First-principles data

Al5 Mn6 Ti1 (Immm, no. 71)
functional: r²SCAN
incompressibility: 94 GPa

O13 Ti8 (C2/m, no. 12)
functional: HSE06
calculated energy gap: 0.00 eV

Ba4AlSbO8 (Cmmm)
functional: r²SCAN
calculated energy gap: 3.50 eV

t-triiron boride (I-4, no. 82)
functional: PBEsol+DMFT at 600 K with a fixed double counting
magnetic-ion character at the poorer band edge in DMFT, set to 0 if gapless or if a wide band determines the gap: 0.00 %
DMFT average long-lived local moment per Fe atom: 1.07 μ_B